| crystal | space group | functional | ΔEf [eV per atom] |
|---|---|---|---|
| MoTc6Ni | P-6m2 | DFT (r2SCAN) | 0.05 |
| orthorhombic PtGe4 | Ccce | DFT (r2SCAN) | -0.04 |